DFT results

| formula | space group | method | m*$_{DOS}$,h (HSE06) [m₀] |
|---|---|---|---|
| GeS (germanium monosulfide) | R3m | HSE06 with spin-orbit coupling where it matters, at 300 K | 1.28 |
| InSiAsSe | R3m | HSE06 with spin-orbit coupling where it matters, at 300 K | 0.88 |
| MgGa2N2 | P3m1 | HSE06 with spin-orbit coupling where it matters, at 300 K | 6.64 |
| SnCa$_2$Li$_6$S$_6$ | R$\bar{3}$ | HSE06 with spin-orbit coupling where it matters, at 300 K | 9.76 |
| thortveitite-type scandium disilicate | - | HSE06 with spin-orbit coupling where it matters, at 300 K | 5.51 |